formula, space group, theory, formation energy per atom [eV atom⁻¹]
tetragonal Li₂MgSiTe₄, "I-4, tetragonal", BEEF-vdW, -0.6